Simulation summary

When a Ga atom (bonded to 5 O at 1.93 to 1.97 Å) in amorphous InGaZnO₄ (non-defective cell, melt-quench realization 4) is calculated with HSE06 on r²SCAN geometries (remark: such values missed their lab check; a learned potential made the glass), the C_Q(⁷¹Ga) is 17.1 MHz.